Crystal, Symmetry, Case, Functional, Bulk modulus [GPa]
O4PuSr, #12, -, r2SCAN, 134
Mo3N3Ti, #221, -, r2SCAN, 329
Zr4InGe7, I-4m2, -, r2SCAN, 115
Mn2CuBe6, P-3m1, no spin, r2SCAN, 171
BK3P2, #139, -, r²SCAN+rVV10, 25
ScZrN2, P4/mmm, -, r2SCAN, 242
Hg2SbTe4Tl, #166, -, r²SCAN+rVV10, 38
kesterite Cu2ZnSnSe4, I-4, -, r²SCAN+rVV10, 67
Rb2U3O9, Pmmm, -, r2SCAN, 123
chalcopyrite N2NaP, #122, -, r²SCAN+rVV10, 145
H2MgNiO4, #14, -, r²SCAN+rVV10, 167
Ge3H4Mg2O10, #1, -, r2SCAN, 148
GdInCl6, R-3, -, r2SCAN, 23
BCo, #141, -, r2SCAN, 309
AcPtSb, #194, -, r²SCAN+rVV10, 94
Be2GdSi2, #139, -, r2SCAN, 100
YRh2, Fd-3m, -, r2SCAN, 167
Co2NiTi, #123, -, r2SCAN, 192
S5Th4V, #166, -, r2SCAN, 110
C7F2O3Sr2, #38, -, r²SCAN+rVV10, 73
NaCl-type BiLu, -, -, r2SCAN, 61
YNiAs, P63/mmc, -, r2SCAN, 118
Sc2O2S, P63/mmc, -, r2SCAN, 151
BaClI, #62, -, r²SCAN+rVV10, 32